DFT results

Zn2TeSe (Cm) by r2SCAN+rVV10 → isochoric specific heat at 298 K 0.283 J/(g K)
CaFe4Al8 (I4/mmm, tetragonal) by DFT (r2SCAN) → mean phonon frequency (Ca) 210 cm-1, mean phonon frequency (Fe) 213 cm-1, mean phonon frequency (Al) 269 cm-1
Gd2O2Te (I4/mmm), at 600 K by DFT (r2SCAN) → frequency below which heat is carried in 100 nm grains (50%) 107 cm-1, frequency below which heat is carried in 100 nm grains (90%) 421 cm-1
Mo2TeSe2S (P3m1, trigonal), free holes by HSE06 + SOC → Seebeck coefficient at 600 K (doping 1e+18 per cm³) 16 μV/K, Seebeck coefficient at 600 K (doping 1e+19 per cm³) 17 μV/K, Seebeck coefficient at 600 K (doping 1e+20 per cm³) 23 μV/K, Seebeck coefficient at 600 K (doping 1e+21 per cm³) 34 μV/K